formula, space group, case, functional, remark, result
SrMg3SiN4, "Cm, monoclinic", -, r²SCAN, doubtful, hole effective mass (harmonic mean over directions) 1.206 m₀
bcc SF6, "Im-3m, cubic", at 8 GPa, GW (G0W0@HSE06), -, theoretical smallest direct gap 13.46 eV
MgCdHg2S4, "P4mm, tetragonal", -, BEEF-vdW, -, enthalpy of formation -0.4 eV per atom
SrCa3Zr2S4Te4, "Amm2, orthorhombic", -, GGA-PBEsol, -, theoretical band gap 0.0 eV
FePd4Au, Pmmm, spins parallel, LDA, -, largest local spin magnetic moment μ_spin 3.103 Bohr magnetons
Ag2CdZn3Ga2S8, P1, at 6 GPa, HSE, -, volume 20 Å3/atom
Y2PdZn, "P4/mmm, tetragonal", -, r²SCAN, -, crystallographic density Dx 6.591 g/cm³; average nearest-neighbor distance 3.045 Å; unit-cell edge length a 3.545 Å; c lattice constant 7.008 Å; average nearest-neighbor distance at the 8-coordinate Pd site 3.031 Å
Mn3Si, "Pm-3m, cubic", -, GGA-PBEsol, -, lowest ω_opt(Γ) (< 0 if imaginary) 232.0 1/cm
CaPr2Sc2O7, "I4/mmm, tetragonal", -, GGA-PBEsol, -, crystallographic density Dx 5.357 g/cm³; average nearest-neighbor distance 2.132 Å; unit-cell edge length a 3.994 Å; c lattice constant 20.36 Å; average nearest-neighbor distance at the 12-coordinate Ca site 2.936 Å
K2CdSnI6, "R3, rhombohedral", -, AM05, -, "elastic constant C13 12.66 GPa; elastic constant C33 18.44 GPa; elastic constant C44 4.01 GPa; ν (Hill average) 0.384; speed of sound (longitudinal, polycrystalline) 2.326 km/s; aggregate shear-wave velocity VS 1.011 km/s"
Sr4Zr3O10, "I4/mmm, tetragonal", +1% uniaxial strain along [100], SevenNet-l3i5+D3(BJ) (machine-learned potential), -, elastic strain energy 1.216 meV/atom; tension-positive uniaxial stress 2.562 GPa
Sr5Se4Te, "I4/m, tetragonal", -, HSE, -, theoretical band gap 2.9 eV
TaMnIrRh, "I-4m2, tetragonal", -, r²SCAN, doubtful: it relaxed to a cell whose proportions differ from the given one's by over 8%, enthalpy of formation -0.6 eV per atom
InGa6N7, "R3m, rhombohedral", -1.5% uniaxial strain along [1-100], GFN1-xTB (tight binding), -, volume 13 Å3/atom
LaMoN3, "Ama2, orthorhombic", on the lattice of YMoN3, GW (G0W0@r2SCAN), -, absorption edge at α = 10 μm⁻¹ 3.005 eV; optical reflectivity at a wavelength of 589 nm 25.51 %; optical constant n at 589 nm 3.041; k (589 nm) 0.001; optical constant n at 193 nm 2.378; k (193 nm) 1.647
TiCo6Ge6, "P6/mmm, hexagonal", -, PBEsol+SOC, -, mean density of states in a window of roughly ±0.4 eV centred on EF 0.797 states/eV per atom
Ti4Pd3Au, Pm, on the lattice of Zr4Pd3Au, r²SCAN, -, average nearest-neighbor distance 2.748 Å; average nearest-neighbor distance at the 7-coordinate Ti site 2.855 Å
Rh3CuAl2, "P3m1, trigonal", -, MACE-MPA-0 (machine-learned potential), -, "elastic constant C44 62.98 GPa; ν (Hill average) 0.311; speed of sound (longitudinal, polycrystalline) 5.420 km/s; aggregate shear-wave velocity VS 2.841 km/s; ΘD (elastic) 393.4 K"
B2NSb, -, two-dimensional crystal, r²SCAN, -, unit-cell edge length a 5.072 Å; lattice parameter b 5.298 Å; average nearest-neighbor distance 1.653 Å; geometric thickness (center to center of the outermost atoms) 2.795 Å; minimum first-shell distance around N 1.462 Å; longest N bond length in the first coordination shell 1.463 Å
Zr2SnP, "P63/mmc, hexagonal", -, PET-OMat-S (machine-learned potential), -, lowest ω_opt(Γ) (< 0 if imaginary) 69.49 1/cm
AlAgF6, "R-3, rhombohedral", "-3% uniaxial strain along [0001], other dimensions held", r²SCAN, -, elastic strain energy 4.825 meV/atom; tension-positive uniaxial stress -3.329 GPa
Si2GeC3, "Cm, monoclinic", "+1.6% biaxial strain in the (100) plane, other dimensions held", GFN1-xTB (tight binding), -, hole effective mass (harmonic mean over directions) 0.910 m₀
gamma′-Ni3Al, "Pm-3m, cubic", -1.6% uniaxial strain along [111], EAM (force field), -, volume 11 Å3/atom
BeCdHgSe3, "P3m1, trigonal", +0.5% biaxial strain in the (0001) plane, GGA-PBEsol, doubtful: the gap is so narrow that the bands may be inverted, hole effective mass (harmonic mean over directions) 0.105 m₀